| formula | case | theory | remark | result |
|---|---|---|---|---|
| α-cristobalite SiO2(101) with a single-silanol density of 4.9 nm⁻² | reaction O-TaCl4* + H2 → O-TaHCl3* + HCl (co-reactant's ligand exchange; following O-H* + TaCl5 → O-TaCl4* + HCl; the grafted Ta is bonded to one O and one OH of the surface), 1.63 nm² surface cell | transition-state theory on HSE06-D3(BJ)//r2SCAN+rVV10 with a ωB97M-V cluster correction | r2SCAN+rVV10 missed its lab check on barriers | log10 of the number of barrier crossings per second per free site from the gas at 1 Torr and 100 °C -13.2; log10 of the number of barrier crossings per second per free site from the gas at 1 Torr and 200 °C -9.4; log10 of the number of barrier crossings per second per free site from the gas at 1 Torr and 300 °C -6.9; log10 of the number of barrier crossings per second per free site from the gas at 1 Torr and 400 °C -5.2 |
| Ge(111), with one H on each top Ge atom | etch step (*Ge)SiH2Cl + HF(g) → *GeH + SiH2ClF(g) (HF breaking the last Si-Ge back bond), 1.25 nm² cell | transition-state theory on HSE06-D3(BJ)//r2SCAN+rVV10 with a CCSD(T) cluster correction | r2SCAN+rVV10 missed its lab check on barriers | decadic logarithm of the barrier-crossing frequency per vacant site in s⁻¹ from the gas at 1 Torr and 25 °C -23.7; decadic logarithm of the barrier-crossing frequency per vacant site in s⁻¹ from the gas at 1 Torr and 250 °C -12.4; decadic logarithm of the barrier-crossing frequency per vacant site in s⁻¹ from the gas at 1 Torr and 600 °C -6.3; log10 of the rate constant in s⁻¹ for passage from the adsorbed state through the TS at 25 °C -17.1 |
| β-Si3N4(0001) surface with 6.0 NH2/nm² and 6.0 NH/nm² | reaction N-SiBr3* + NH3 → N-SiBr2(NH2)* + HBr (co-reactant's ligand exchange; following N-H* + SiBr4 → N-SiBr3* + HBr; the grafted Si is bonded to one NH of the surface), 1.50 nm² surface cell | transition-state theory on r2SCAN+rVV10 | this method missed its lab check on barriers; the products lie above the transition state | log10 of the number of barrier crossings per second per free site from the gas at 1 Torr and 100 °C -0.9; log10 of the number of barrier crossings per second per free site from the gas at 1 Torr and 200 °C -0.2; log10 of the number of barrier crossings per second per free site from the gas at 1 Torr and 300 °C 0.2; log10 of the number of barrier crossings per second per free site from the gas at 1 Torr and 400 °C 0.6; lg(k/s⁻¹) for passage over the barrier from the adsorbed state at 100 °C 6.3; lg(k/s⁻¹) for passage over the barrier from the adsorbed state at 200 °C 7.9 |
| bare Si(111), with adatoms and rest atoms (2×2) | etch step CHF3(g) → CF2 (on 2 Si) + F (on 1 Si) + H (on 1 Si), with the surface's Si-Si parted (CHF3 breaking its C-F bond), 1.54 nm² cell | transition-state theory on rev-vdW-DF2//r2SCAN+rVV10 | not checked against measurements | common logarithm of the reaction frequency per free site in s⁻¹ at 25 °C, gas supplied at 1 Torr -9.9; common logarithm of the reaction frequency per free site in s⁻¹ at 250 °C, gas supplied at 1 Torr -4.7; common logarithm of the reaction frequency per free site in s⁻¹ at 600 °C, gas supplied at 1 Torr -1.7; lg(k/s⁻¹) at 25 °C, reactant already adsorbed -3.5; lg(k/s⁻¹) at 250 °C, reactant already adsorbed 3.1; lg(k/s⁻¹) at 600 °C, reactant already adsorbed 6.6 |